* I4mm BaSrTi2O6(110) [perovskite (100)] on R-3m NaN3(01-12): r2SCAN+rVV10 with HSE06 band edges valence offset (film less substrate) -0.16 eV, conduction offset (film less substrate) -2.09 eV
* calcium selenide (100) covered by SrTiN2(001): r2SCAN+rVV10 with HSE06 band edges valence offset (film less substrate) 1.43 eV, conduction offset (film less substrate) 0.50 eV
* Cu2SiSe3(010) covered by rhombohedral lanthanum aluminate (10-14): r2SCAN+rVV10 with HSE06 band edges valence offset (film less substrate) -3.83 eV, conduction offset (film less substrate) 0.00 eV
* P-31m PbSb2O6(10-11) on Pmc21 InGaN2(110) [wurtzite (10-10)]: r2SCAN+rVV10 with HSE06 band edges valence offset (film less substrate) -1.00 eV, conduction offset (film less substrate) 0.62 eV